Computed values

At the optB86b-vdW level, rhombohedral P4Si2Ta [R3m, #160] shows a total magnetic moment per atom of 0.0 Bohr magnetons per atom.

At the DFT-r2SCAN level, orthorhombic CaCuZn2 [Cmcm, #63] shows a total magnetic moment per atom of 0.0 Bohr magnetons per atom.

At the DFT-r2SCAN level, orthorhombic SiTaTc [Pnma, #62] shows a total magnetic moment per atom of 0.0 Bohr magnetons per atom.

According to DFT-r2SCAN, cubic TaTiW2 [Fm-3m, #225] has a total magnetic moment per atom of 0.0 Bohr magnetons per atom.

At the r2SCAN+U level, K2BiNi2V3O12 [I41/acd] shows a total magnetic moment per atom of 0.0 Bohr magnetons per atom.

According to HSE06+D3, SnSe [Pnma] has a total magnetic moment per atom of 0.0 Bohr magnetons per atom.

According to DFT-r2SCAN, orthorhombic MgN2Zn2 [Ibca, #73] has a total magnetic moment per atom of 0.0 Bohr magnetons per atom.

According to DFT-r2SCAN, Ca2Mg2Cu6Zn9 [R-3m] has a total magnetic moment per atom of 0.0 Bohr magnetons per atom.

At the PBE0 level, trigonal C3Ca3N6O4Si2 [P-31m, #162] shows a total magnetic moment per atom of 0.0 Bohr magnetons per atom.

At the DFT-r2SCAN level, orthorhombic IrOs6Re [Pmm2, #25] shows a total magnetic moment per atom of 0.0 Bohr magnetons per atom.

At the DFT-r2SCAN level, trigonal C3HfNb2 [P-3m1, #164] shows a total magnetic moment per atom of 0.0 Bohr magnetons per atom.